formula & system & functional & remark & isotropic hyperfine parameter a for In-115 [MHz] & ¹¹⁵In hyperfine coupling tensor principal component (smallest in magnitude) [MHz] & ¹¹⁵In hyperfine coupling tensor principal component (intermediate in magnitude) [MHz] & ¹¹⁵In HFCC (largest-magnitude principal component) [MHz] \\
\hline
amorphous InGaZnO4 & In atom (neighbours O at 2.08, 2.16, 2.17, 2.20, 2.25 and 2.32 Å; nearest metal Ga at 2.97 Å; 4.4 Å from the defect) at an O vacancy holding two H (charge +1; as two H on metals; the missing O was bonded to 2 In, 1 Ga and 1 Zn; nearest metals Ga at 2.1 Å, In at 2.2 Å, Zn at 2.3 Å, In at 2.5 Å and Zn at 3.2 Å) & DFT-r2SCAN & a learned potential made the glass; the structure isn't a minimum in HSE06; this method's Ga and In couplings were 30 to 70% too small in two measured radicals; the isotropic part lacks core polarization; this form is never the stable one in HSE06 & -47.7 & -34.5 & -53.5 & -55.2 \\